## paraguanajuatite (bismuth(III) selenide), gold dopant on a bismuth site (Au_Bi)
HSE06 results
minimum Au–Se interatomic distance in charge state +2: 2.50 angstrom
magnitude of the Au displacement from its lattice site for defect charge +2: 0.37 angstrom
minimum Au–Se interatomic distance in charge state -2: 2.52 angstrom
magnitude of the Au displacement from its lattice site for defect charge -2: 1.23 angstrom